Calculated properties

Within GGA-PBEsol, Mn4NbPtC2 [Immm] is found to have a mean atomic volume of 10 Å3/atom. Within SevenNet-l3i5 (machine-learned potential), Ga4AlN2As3 [R3m, #160] (+2% uniaxial strain along [1-100]) is found to have a mean atomic volume of 18 Å3/atom. CuSnSb [F-43m, #216] was studied in vdW-DF-cx, where its mean atomic volume equals 23 Å3/atom. Mn2Ru3Pt2Ni3 [P4/mmm, #123] was studied in GGA-PBEsol, where its mean atomic volume equals 13 Å3/atom.